Simulation summary

formula	case	method	remark	reaction energy for filling the oxygen vacancy with ½F₂ (charge state 0 → +1, Fermi level at the CBM, negative if favorable) [eV]	reaction energy for filling the oxygen vacancy with ½F₂ (charge state +2 → +1, Fermi level at the CBM, negative if favorable) [eV]
fluorine substituting for oxygen in amorphous indium gallium zinc oxide (In:Ga:Zn = 1:3:2)	O site, original bond lengths 1.84 Å (Ga), 1.88 Å (Zn), 2.22 Å (In)	HSE06 (relaxed in HSE06)	a learned potential made the glass; not checked against measurements; one site in one model	-4.08	-5.01
fluorine substituting for oxygen in amorphous InGaZnO₄ generated with a cooling rate of 3 K/ps	where the removed O had bonds to Ga (1.90 Å), Zn (1.92 and 2.01 Å) and In (2.30 Å)	HISS	a learned potential made the glass; not checked against measurements; one site in one model	-4.13	-4.46